Computed values

1. Cr3CsO8 [Pnma, No. 62]: r2SCAN+U shifted to the HSE06 gap refractive index at long wavelengths 2.12, electronic permittivity 4.48, refractive index at 589 nm 2.24, birefringence at long wavelengths 0.051, birefringence at 589 nm 0.086, Abbe number 11
2. ScCuBaTe2Se [Cmcm, No. 63]: r2SCAN+rVV10 shifted to the HSE06 gap refractive index at long wavelengths 2.92, electronic permittivity 8.52, refractive index at 589 nm 3.38, birefringence at long wavelengths 0.139, birefringence at 589 nm 0.156, onset of direct absorption at 1 per μm 1.53 eV
3. Cs2VAs2 [Ibam]: r2SCAN+rVV10 shifted to the HSE06 gap refractive index at long wavelengths 3.30, electronic permittivity 10.9, refractive index at 589 nm 2.94, birefringence at long wavelengths 2.273, birefringence at 589 nm 0.963, onset of direct absorption at 1 per μm 0.76 eV
4. BiCuGe2O6 [C2/c]: r2SCAN shifted to the HSE06 gap refractive index at long wavelengths 2.03, electronic permittivity 4.11, refractive index at 589 nm 2.11, birefringence at long wavelengths 0.091, birefringence at 589 nm 0.132, onset of direct absorption at 1 per μm 2.73 eV
5. rock-salt BaO [Fm-3m]: r2SCAN shifted to the HSE06 gap refractive index at long wavelengths 1.92, electronic permittivity 3.68, refractive index at 589 nm 1.97, Abbe number 26, onset of direct absorption at 1 per μm 3.56 eV, calculated onset above band gap 0.24 eV [experimental value: refractive index = 1.98 (at 589.3 nm, 293 K), electronic permittivity = 4 (square of refractive index)]
6. ZnMg2O3 [P-3m1, No. 164]: r2SCAN shifted to the HSE06 gap refractive index at long wavelengths 1.79, electronic permittivity 3.22, refractive index at 589 nm 1.82, birefringence at long wavelengths 0.004, birefringence at 589 nm 0.004, Abbe number 53
7. wurtzite GaAs [P63mc]: r2SCAN shifted to the HSE06 gap refractive index at long wavelengths 3.20, electronic permittivity 10.3, refractive index at 589 nm 3.59, birefringence at long wavelengths 0.044, birefringence at 589 nm 0.098, onset of direct absorption at 1 per μm 1.47 eV [experimental value: GaAs (F-43m): refractive index = 3.37 (near infrared), electronic permittivity = 10.9 (300 K)]
8. Er5CsS8 [C2/m, No. 12]: r2SCAN+rVV10 shifted to the HSE06 gap refractive index at long wavelengths 2.28, electronic permittivity 5.20, refractive index at 589 nm 2.40, birefringence at long wavelengths 0.091, birefringence at 589 nm 0.114, Abbe number 14
9. AlBiSr2Te5 [Cmc2_1, No. 36]: r2SCAN+rVV10 shifted to the HSE06 gap refractive index at long wavelengths 3.09, electronic permittivity 9.55, refractive index at 589 nm 3.88, birefringence at long wavelengths 0.084, birefringence at 589 nm 0.303, onset of direct absorption at 1 per μm 2.01 eV
10. TlSbP2Se6 [P21]: r2SCAN+rVV10 shifted to the HSE06 gap refractive index at long wavelengths 3.01, electronic permittivity 9.04, refractive index at 589 nm 3.56, birefringence at long wavelengths 0.266, birefringence at 589 nm 0.437, onset of direct absorption at 1 per μm 2.24 eV
11. SrMnS2O8 [R-3, No. 148]: r2SCAN+U shifted to the HSE06 gap refractive index at long wavelengths 1.68, electronic permittivity 2.81, refractive index at 589 nm 1.69, birefringence at long wavelengths 0.011, birefringence at 589 nm 0.011, Abbe number 76
12. MnCaSrS3 [Cmcm, No. 63]: r2SCAN shifted to the HSE06 gap refractive index at long wavelengths 2.18, electronic permittivity 4.75, refractive index at 589 nm 2.28, birefringence at long wavelengths 0.060, birefringence at 589 nm 0.081, Abbe number 15